Simulation summary

With DFT (r2SCAN), we obtain for an O atom (bonded to 1 In, 1 Ga and 1 Zn; 2.70 Å from the defect) at interstitial H (charge -1; as H on metal; nearest metals Zn at 1.8 Å, In at 1.9 Å, In at 2.8 Å, Ga at 2.8 Å and In at 3.1 Å) in low-density a-InGaZnO4 (ρ = 5.24 g/cm³) (remark: not checked against measurements; a learned potential made the glass; usually not the lowest form at this charge; without the cell's charged background, about 0.2 eV higher per unit of positive charge; with the core hole its sign may differ) an initial-state O 1s binding-energy shift (relative to its element's mean in the defect-free film) of -0.06 eV and an initial-state O 1s binding-energy shift (relative to the same atom without the defect) of 0.01 eV.